compound	space group	functional	result
CmSiBO5	P31	r2SCAN	m_e* (DOS) 35 m_0; conduction band effective density of states N_c at 300 K 5.2e+21 per cm³; splitting between the lowest CB and the next like-spin CB 0.00 eV; ΔE from CBM to opposite-spin CBM 0.02 eV; hole effective mass m_p* 9.0 m_0; hole DOS effective mass 5.9 m_0
Ba2SrWO6	P21/c	r2SCAN	m_e* (DOS) 1.1 m_0; conduction band effective density of states N_c at 300 K 3e+19 per cm³; splitting between the lowest and second-lowest conduction bands 0.00 eV; hole effective mass m_p* 5.4 m_0; hole DOS effective mass 7.0 m_0; valence band effective density of states N_v at 300 K 4.7e+20 per cm³
La7VO7Se5	Cmcm	r2SCAN	m_e* (DOS) 6.8 m_0; conduction band effective density of states N_c at 300 K 4.5e+20 per cm³; splitting between the lowest CB and the next like-spin CB 0.00 eV; ΔE from CBM to opposite-spin CBM 0.81 eV; hole effective mass m_p* 13 m_0; hole DOS effective mass 5.7 m_0
IrSe2F	C2/m	r2SCAN	m_e* (DOS) 0.45 m_0; conduction band effective density of states N_c at 300 K 7.5e+18 per cm³; splitting between the lowest and second-lowest conduction bands 0.91 eV; hole effective mass m_p* 0.62 m_0; hole DOS effective mass 1.2 m_0; valence band effective density of states N_v at 300 K 3.4e+19 per cm³
Rb3La2CeTe6	C2/m	r²SCAN+rVV10	m_e* (DOS) 13 m_0; conduction band effective density of states N_c at 300 K 1.2e+21 per cm³; splitting between the lowest CB and the next like-spin CB 0.00 eV; ΔE from CBM to opposite-spin CBM 0.13 eV; hole DOS effective mass 18 m_0; valence band effective density of states N_v at 300 K 1.9e+21 per cm³
K2InUBr6	C2/m	r²SCAN+U	m_e* (DOS) 0.80 m_0; conduction band effective density of states N_c at 300 K 1.8e+19 per cm³; splitting between the lowest CB and the next like-spin CB 0.03 eV; ΔE from CBM to opposite-spin CBM 0.32 eV; hole effective mass m_p* 40 m_0; hole DOS effective mass 11 m_0
delafossite KCeS2	-	r²SCAN+rVV10	m_e* (DOS) 3.0 m_0; conduction band effective density of states N_c at 300 K 1.3e+20 per cm³; splitting between the lowest CB and the next like-spin CB 0.02 eV; ΔE from CBM to opposite-spin CBM 0.17 eV; hole effective mass m_p* 32 m_0; hole DOS effective mass 21 m_0
Rb3Pb2CoF9	P-3m1	r²SCAN+U	m_e* (DOS) 5.8 m_0; conduction band effective density of states N_c at 300 K 3.5e+20 per cm³; splitting between the lowest CB and the next like-spin CB 0.22 eV; hole effective mass m_p* 25 m_0; hole DOS effective mass 17 m_0; valence band effective density of states N_v at 300 K 1.8e+21 per cm³